{"formula": "one Pt adatom on the Cu(100) surface biaxially compressed by 3%", "xc": "DFT-PBEsol", "remark": "the same calculation in r2SCAN+rVV10 missed its lab check on metal adatoms", "adsorption energy relative to the free atom (negative = bound) [eV]": -5.525}